{"formula": "Br3PbTl", "sg": "No. 62", "xc": "DFT-HSE06", "E_form [eV per atom]": -1.0}
{"formula": "WNi8", "sg": "I4/mmm", "xc": "DFT-HSE06", "E_form [eV per atom]": 0.1}
{"formula": "Ag2Br6Ti", "sg": "No. 148", "xc": "SCAN+rVV10", "remark": "doubtful: it includes the strain energy of another functional's geometry", "E_form [eV per atom]": -1.1}
{"formula": "BaGdIO6", "sg": "No. 149", "xc": "DFT-HSE06", "remark": "doubtful: it includes the strain energy of another functional's geometry", "E_form [eV per atom]": -2.0}
{"formula": "HfTaGaC", "sg": "P-3m1", "xc": "WC", "remark": "doubtful: it includes the strain energy of another functional's geometry", "E_form [eV per atom]": -0.7}
{"formula": "Hf4Ta4MnFe7", "sg": "P-43m", "xc": "AM05", "remark": "doubtful: it includes the strain energy of another functional's geometry", "E_form [eV per atom]": -0.3}
{"formula": "dipalladium silicide (Pd2Si)", "sg": "No. 194", "measured": "Pd2Si (P-62m): formation enthalpy = -240 kJ/mol (298 K)", "xc": "SevenNet-l3i5 (machine-learned potential)", "E_form [eV per atom]": -0.5}
{"formula": "Al2Ge3Zr5", "sg": "No. 166", "xc": "DFT-PBEsol", "E_form [eV per atom]": -0.5}
{"formula": "CoIn5Pd4", "sg": "No. 123", "xc": "SevenNet-l3i5 (machine-learned potential)", "E_form [eV per atom]": -0.4}
{"formula": "Al6Ta", "sg": "No. 12", "xc": "DFT-HSE06", "E_form [eV per atom]": -0.1}
{"formula": "Hg3PbS2Se2", "sg": "No. 35", "xc": "DFT-PBEsol", "E_form [eV per atom]": -0.2}
{"formula": "MgSTe4Zn4", "sg": "No. 119", "xc": "vdW-DF-C09", "E_form [eV per atom]": -0.5}
{"formula": "F6InKLi2", "sg": "No. 148", "xc": "DFT-r2SCAN", "E_form [eV per atom]": -3.0}
{"formula": "AlAs4In6P3", "sg": "No. 160", "xc": "MS1", "remark": "doubtful: it includes the strain energy of another functional's geometry", "E_form [eV per atom]": 0.0}
{"formula": "In4LuPt2Y", "sg": "No. 38", "xc": "MACE-MPA-0 (machine-learned potential)", "E_form [eV per atom]": -0.7}
{"formula": "FeGe3Mn2", "sg": "No. 65", "xc": "DFT-PBEsol", "E_form [eV per atom]": -0.2}